Computed values

[r2SCAN+rVV10] ordered Cs0.5K0.5InSbTe (space group #2): magnetic moment = 0.00 μB/atom
[DFT (r2SCAN)] Ba2Y2Sc6In4O3 (space group #139): magnetic moment = 0.00 μB/atom
[DFT (r2SCAN)] Ga2TiIr3O12 (space group #65): magnetic moment = 0.00 μB/atom
[r2SCAN+U] MgNiO3 (space group R-3): magnetic moment = 0.00 μB/atom
[DFT (r2SCAN)] CaY4O4TeF4 (space group #123): magnetic moment = 0.00 μB/atom
[r2SCAN+rVV10] CaPTe3 (space group #148): magnetic moment = 0.00 μB/atom
[DFT (r2SCAN)] SrLa2O4 (space group #62): magnetic moment = 0.00 μB/atom
[DFT (r2SCAN)] Li4NiSn4O12 (space group I212121): magnetic moment = 0.00 μB/atom
[r2SCAN0] Cs3Ta2As4O12Cl (space group #11): magnetic moment = 0.00 μB/atom
[DFT (r2SCAN)] BaLa12Sn2TcO24 (space group R-3) (remark: the magnetic order is undecided): magnetic moment = 0.03 μB/atom
[hybrid DFT (HSE06)] Ti3SnO8 (space group Immm): magnetic moment = 0.00 μB/atom
[r2SCAN+U] trinickel tellurate (space group #146): magnetic moment = 0.00 μB/atom
[DFT (r2SCAN)] MgCoN (space group #131): magnetic moment = 0.00 μB/atom
[DFT (r2SCAN)] CsCl-type rhodium aluminide: magnetic moment = 0.00 μB/atom
[DFT (r2SCAN)] Al7Ta16NbO48 (space group #65): magnetic moment = 0.00 μB/atom
[r2SCAN+rVV10] LiSr4BiTe3 (space group Pmmn): magnetic moment = 0.00 μB/atom
[r2SCAN+U] PrVO3 (space group #62) (remark: 4f moments left out): magnetic moment = 0.00 μB/atom
[r2SCANh] Ba21W6MoO42 (space group #148): magnetic moment = 0.00 μB/atom
[DFT (r2SCAN)] HfZr2V2MnGe3 (space group #59): magnetic moment = 0.00 μB/atom
[r2SCAN+rVV10] Al3SbBr6 (space group #173): magnetic moment = 0.00 μB/atom
[r2SCAN+rVV10] CaBeI4 (space group #14): magnetic moment = 0.00 μB/atom
[r2SCAN+D4] ZrBi3 (space group #140) (remark: the magnetic order is undecided): magnetic moment = 0.08 μB/atom
[hybrid DFT (HSE06)] Ac2MgGeO6 (space group #148): magnetic moment = 0.00 μB/atom
[hybrid DFT (HSE06)] anatase (titanium(IV) oxide): magnetic moment = 0.00 μB/atom